Calculated properties

* Zn16Hf7RuO32 (C2/m): r2SCANh formation energy per atom -2.38 eV per atom
* Sc12Ni6Al (Im-3): r2SCAN+rVV10 formation energy per atom -0.35 eV per atom